According to r2SCAN+rVV10//rev-vdW-DF2, AlH3(N(CH3)3) adsorbed on Al/Ru-terminated RuAl(110) (remark: the same calculation in rev-vdW-DF2 missed its lab check on binding energies; the slab's lower magnetic state isn't used) has a G_ads (harmonic), 10 Pa, 200 °C of -2.84 eV, a G_ads (harmonic), 10 Pa, 300 °C of -2.58 eV and a G_ads (harmonic), 10 Pa, 400 °C of -2.33 eV.
According to TASK, an O vacancy with 2 La in place of 2 Hf beside it near the interface of amorphous HfO2 on monolayer WS2 (1.1 Å into the amorphous HfO2 from interface 1) (remark: one site in one model; one charge is only metastable; a nearby site is lower; a lower state of another sort isn't counted; the same calculation in HSE06 missed its lab check) has a trap level E_t(+1/0) measured from E_V of the WS2 monolayer of -0.63 eV.